First-principles data

Q: What does time-dependent r²SCAN give for ordered ZrSn0.5Si1.5 (C222_1)?
A: The main EELS peak energy (TDDFT) is 17.7 eV.

Q: What does time-dependent r²SCAN give for BiRbSiS4 (P2_1/c)?
A: The main EELS peak energy (TDDFT) is 18.3 eV.

Task: estimate the time-dependent r²SCAN result for Cr4GaSe8 (F-43m).
Answer: main EELS peak energy (TDDFT) 19.6 eV

Task: estimate the time-dependent LDA result for double perovskite MoMnBa2O6.
Answer: main EELS peak energy (TDDFT) 27.1 eV

Task: estimate the time-dependent r²SCAN result for V3IrO9 (C2/c).
Answer: main EELS peak energy (TDDFT) 18.6 eV

Q: What does time-dependent r²SCAN give for Ru2NbGd (P4/mmm)?
A: The main EELS peak energy (TDDFT) is 23.3 eV.

Q: What does time-dependent r²SCAN give for MgMoO4·H2O (P-1)?
A: The main EELS peak energy (TDDFT) is 21.9 eV.

Task: estimate the time-dependent r²SCAN result for double perovskite IrCoLa2O6.
Answer: main EELS peak energy (TDDFT) 31.2 eV

Task: estimate the time-dependent r²SCAN result for spinel magnesium thioaluminate.
Answer: main EELS peak energy (TDDFT) 19.2 eV

Q: What does time-dependent r²SCAN give for NbRuO4 (Cmmm)?
A: The main EELS peak energy (TDDFT) is 27.2 eV.

Q: What does time-dependent r²SCAN give for UNa2S3 (C2/m)?
A: The main EELS peak energy (TDDFT) is 16.9 eV.

Task: estimate the time-dependent r²SCAN result for full-Heusler TiFe2Si.
Answer: main EELS peak energy (TDDFT) 22.7 eV

Q: What does time-dependent r²SCAN give for FeBi3O7 (P2_1)?
A: The main EELS peak energy (TDDFT) is 21.0 eV.

Task: estimate the time-dependent r²SCAN result for Zn2IrEu (Cmcm).
Answer: main EELS peak energy (TDDFT) 14.7 eV